According to DFT (PBE), bcc Ta has a DOS near EF (about ±0.4 eV) of 1.297 states/eV per atom.
According to DFT (PBEsol), a Co_Ru center (next to 4 Al and 4 Ti) in orthorhombic TiTaRu2Al2 (space group Pmm2, No. 25) (x_Co = 12.5%) has a DOS near EF (about ±0.4 eV) of 0.564 states/eV per atom.
According to DFT (PBE), a C_N center (next to 6 Sc) in trigonal LuSc2N3 (space group P-3m1, No. 164) (x_C = 16.7%) has a DOS near EF (about ±0.4 eV) of 0.179 states/eV per atom.
According to DFT (r2SCAN), a La_Th center in orthorhombic ThTiB4 (space group Cmmm, No. 65) (substitution level 1/4) has a DOS near EF (about ±0.4 eV) of 0.345 states/eV per atom.
According to revTPSS, Bi substituting for Ti (site 2 of 2) in TaTi2Si3C6 (space group P3m1) (1 in 6) (remark: doubtful: the average over energy may be far from the value at the Fermi level itself, and can even change the other way) has a DOS near EF (about ±0.4 eV) of 0.201 states/eV per atom.
According to RPBE, rhombohedral ordered Ge0.25Sn0.75 (space group R3m, No. 160) has a DOS near EF (about ±0.4 eV) of 0.097 states/eV per atom.
According to LDA (VWN), monoclinic HfTa2W3C6 (space group Pm, No. 6) has a DOS near EF (about ±0.4 eV) of 0.362 states/eV per atom.
According to WC, tetragonal La2Zn (space group I4/mcm, No. 140) has a DOS near EF (about ±0.4 eV) of 1.221 states/eV per atom.
At the vdW-DF-C09 level, rhombohedral La2LiAg3 (space group R-3m, No. 166) shows a DOS near EF (about ±0.4 eV) of 1.017 states/eV per atom and a max. Γ phonon freq. (computed cell) of 350.2 1/cm.
According to DFT-LDA, a neutral C_i center in α-WSi2 (simulation box of 27 atoms) has a DOS near EF (about ±0.4 eV) of 0.161 states/eV per atom.
At the DFT (r2SCAN) level, a neutral V_Ga center (6-fold site) in triclinic Ru3Ga4 (space group P-1, No. 2) (simulation box of 35 atoms) shows a DOS near EF (about ±0.4 eV) of 0.682 states/eV per atom.
At the DFT (PBE) level, the (10-10) surface of WN (space group P63mc) (5.1 Å film) (remark: doubtful) shows a DOS near EF (about ±0.4 eV) of 0.807 states/eV per atom.
At the DFT (PBEsol) level, an As_S center (5-fold site) in tetragonal Ba2CuHgS4 (space group P4/mmm, No. 123) (substitution level 1/16) (remark: doubtful) shows a DOS near EF (about ±0.4 eV) of 0.212 states/eV per atom.
At the SCAN level, a N_C center (next to 3 Hf and 3 Nb) in trigonal TiHfNbC3 (space group P3m1, No. 156) (x_N = 16.7%) shows a DOS near EF (about ±0.4 eV) of 0.253 states/eV per atom.
At the WC level, hexagonal LaZn3Si2 (space group P6/mmm, No. 191) shows a DOS near EF (about ±0.4 eV) of 0.447 states/eV per atom.
According to DFT (PBE), a neutral Si_Sn center in trigonal SnSi2Ge3 (space group P3m1, No. 156) (simulation box of 24 atoms) has a DOS near EF (about ±0.4 eV) of 0.074 states/eV per atom.
At the DFT (PBE) level, a neutral N interstitial in AlB2-type TiB2 (space group P6/mmm) (24-atom cell) shows a DOS near EF (about ±0.4 eV) of 0.205 states/eV per atom.
According to DFT (PBE), a Si_Al center (next to 6 Al and 6 Ta) in tetragonal Ta3Al5 (space group P4/mmm, No. 123) (substitution level 1/20) has a DOS near EF (about ±0.4 eV) of 0.459 states/eV per atom.
At the DFT (PBEsol) level, W substituting for Sc (site 2 of 2) in Sc6CdIn (space group P-6m2) (1 in 18) (remark: doubtful: the average over energy may be far from the value at the Fermi level itself, and can even change the other way) shows a DOS near EF (about ±0.4 eV) of 1.226 states/eV per atom.
According to DFT (PBE), trigonal AuCoAs2 (space group P-3m1, No. 164) has a DOS near EF (about ±0.4 eV) of 0.677 states/eV per atom.
According to DFT (PBEsol), monoclinic W3Ge2Si4 (space group C2/m, No. 12) has a DOS near EF (about ±0.4 eV) of 0.173 states/eV per atom.
At the DFT (PBEsol) level, V substituting for Ti (site 1 of 3) in Ti3Ta3Al2C4 (space group P3m1) (16.7% V) shows a DOS near EF (about ±0.4 eV) of 0.372 states/eV per atom.
According to DFT (r2SCAN), a B_C center (site 2 of 6) in trigonal NbW2Mo3C6 (space group P3m1, No. 156) (x_B = 5.56%) has a DOS near EF (about ±0.4 eV) of 0.313 states/eV per atom.
At the PW91 level, Ag substituting for Pd in PdSe2 (space group Pa-3) (1 in 8) shows a DOS near EF (about ±0.4 eV) of 0.539 states/eV per atom.
According to DFT (r2SCAN), trigonal ReMo2O9 (space group P-3m1, No. 164) has a DOS near EF (about ±0.4 eV) of 0.135 states/eV per atom.
At the DFT (PBE) level, F substituting for N (next to 6 Zr) in Zr2NbN3 (space group P-3m1) (1 in 12) shows a DOS near EF (about ±0.4 eV) of 0.374 states/eV per atom.
At the DFT-LDA level, a Sb_Sn center (site 2 of 2) in rhombohedral ordered Sn0.2Ge0.2Si0.6 (space group R3m, No. 160) (substitution level 1/6) (remark: doubtful) shows a DOS near EF (about ±0.4 eV) of 0.146 states/eV per atom.
According to DFT (PBEsol), PbSiGe2 (space group P-4m2) has a DOS near EF (about ±0.4 eV) of 0.135 states/eV per atom.
At the DFT (PBEsol) level, C15 TaV2 (space group Fd-3m) (remark: doubtful) shows a DOS near EF (about ±0.4 eV) of 1.006 states/eV per atom.
At the DFT (PBE) level, Ge3Si5C4 (space group Pm) shows a DOS near EF (about ±0.4 eV) of 0.179 states/eV per atom.
According to rev-vdW-DF2, a Bi_Te center (next to 3 Pt) in trigonal HfPtSe2Te2 (space group P3m1, No. 156) (substitution level 1/8) has a DOS near EF (about ±0.4 eV) of 0.340 states/eV per atom.
According to DFT-LDA, Cu substituting for Li in Li2FeCoP2 (space group P-4m2) (1 in 8) has a DOS near EF (about ±0.4 eV) of 0.324 states/eV per atom.